K2NiF4-type Sr2VO4 (+1.5% biaxial strain in the (001) plane, other dimensions held) was studied in DFT-PBEsol, where its density of states within about 0.2 eV of the Fermi level equals 0.379 states/eV per atom, its spin polarisation near the Fermi level equals 84.60 %, its largest spin moment on one atom equals 0.760 μB, its energy relative to the unstrained cell equals 5.776 meV/atom and its mean in-plane stress, positive in tension equals 4.681 GPa. Within LDA (VWN), AlAuB4 [P6/mmm] is found to have a density of states within about 0.2 eV of the Fermi level of 0.160 states/eV per atom. Pd2GaPb3 [Fmm2, orthorhombic] was studied in HSEsol, where its density of states within about 0.2 eV of the Fermi level equals 0.332 states/eV per atom. Within DFT (LDA), Bi2Te3-type indium(III) telluride [R-3m, rhombohedral] is found to have a density of states within about 0.2 eV of the Fermi level of 0.325 states/eV per atom. MnFe3PtPd [Pmm2] was studied in DFT-HSE06, where its density of states within about 0.2 eV of the Fermi level equals 0.267 states/eV per atom, its spin polarisation near the Fermi level equals -30.24 % and its largest spin moment on one atom equals 3.830 μB. Within DFT-PBEsol, Pt2Pd2Ni5 [C2/m, monoclinic] is found to have a density of states within about 0.2 eV of the Fermi level of 1.597 states/eV per atom, a spin polarisation near the Fermi level of -64.23 % and a largest spin moment on one atom of 0.770 μB. Within DFT (LDA), In2AlN2As [Cm, monoclinic] is found to have a density of states within about 0.2 eV of the Fermi level of 0.149 states/eV per atom. Within AM05, Fe2Pd3Ni3 [Pm] (-0.75% biaxial strain in the (001) plane) is found to have a density of states within about 0.2 eV of the Fermi level of 1.034 states/eV per atom, a spin polarisation near the Fermi level of -63.14 % and a largest spin moment on one atom of 2.775 μB.